{"formula": "missing O atom with H added, near the boundary of amorphous SiO2 on amorphous InGaZnO4", "case": "within non-crystalline SiO2, 5.6 Å from interface no. 1", "xc": "TASK", "remark": "one site in one model; one charge is only metastable; the passivant doesn't stay bonded at the defect; an unsure charge correction; its depth differs with its charge; the same calculation in HSE06 missed its lab check", "Fermi level above the amorphous InGaZnO4 VBM at which charge states +3 and +2 have equal formation energy [eV]": 2.54}
{"formula": "missing O atom with N added, near the boundary of amorphous Al2O3 on amorphous InGaZnO4", "case": "within non-crystalline Al2O3, 1.2 Å from interface no. 1", "xc": "HISS", "remark": "one site in one model; includes a wider rearrangement of the stack; the same calculation in HSE06 missed its lab check", "Fermi level above the amorphous InGaZnO4 VBM at which charge states +2 and 0 have equal formation energy [eV]": 2.30}